formula; space group; system; method; result
Y2GeO5; C2/c; (20-1) face, terminated by O over O, from the bulk band edges; HSE06; EA 1.68 eV
trigonal Cs3Bi2Br9; -; O_Br center, site 3e at 0.5 0 0, in the growth that favours it most; r2SCAN+rVV10 with HSE06 band edges; formation energy at the VBM for charge state -1 2.95 eV
anti-Ruddlesden-Popper Ca4Sb2O; I4/mmm; O on Sb's site, in the growth that favours it most; r2SCAN+rVV10 with HSE06 band edges; energy of defect formation with the Fermi level at the gap centre 1.89 eV
ThNiSn; F-43m; (111) surface, ending in Sn over Ni and, on the other side, ending in Th over Ni; r2SCAN; "avg. surface energy γs 1.63 J/m2; energy of occupied surface states above the valence band maximum 0.17 eV; azimuthally averaged mean surface stress (tensile > 0) 1.3 N/m"